Cmcm Ca3VN3(010) on P63/mmc WSe2(0001) by r²SCAN+rVV10 => work of separation (WoS) 0.572 J/m², minimum atom–atom distance between film and substrate 3.09 Å, dipole-induced potential shift at the interface -1.72 eV
orthorhombic antiperovskite Ca3AsN by r2SCAN => heat of formation -1.30 eV atom⁻¹
Im-3m K (100) contact to C222_1 Y3TaO7 (010), lattice match 2 by r²SCAN+rVV10 with HSE06 band edges (remark: this method failed a lab check: a barrier's change between two metals on one substrate) => electron barrier height 0.278 eV, hole barrier height 4.79 eV
Pnma GdAlO3(100) on Pnma K2SO4(010) by r²SCAN+rVV10 with HSE06 band edges (remark: 4f levels left out) => valence band offset Ev(film) − Ev(substrate) 1.44 eV, conduction band offset Ec(film) − Ec(substrate) 0.695 eV